First-principles data

B<sub>5</sub>N<sub>3</sub>PAs (Imm2, orthorhombic) was studied in DFT-PBEsol, where its calculated direct band gap equals 0.200 eV.
Within TPSS, AuSbSe<sub>2</sub> (R-3m, rhombohedral) (remark: doubtful: the gap is so narrow that the bands may be crossed or inverted) is found to have a calculated direct band gap of 1.330 eV.